First-principles data

PET-MAD-S 1.6 (machine-learned potential) gives BaCd2Rb2S3Se (Cm) a formation enthalpy of -1.39 eV atom⁻¹.

PBEsol gives C2N5Nb6W (P1) a DOS near EF (about ±0.4 eV) of 0.302 states/eV per atom.

PBEsol predicts that the (010) facet of As2SSc6 (C2/m) (thickness t = 5.6 Å) has a work function of 3.41 eV.

HSE12s predicts that the (101) facet of HfIn3Sc2 (P4/mmm) (thickness t = 9.2 Å) has a work function of 3.68 eV.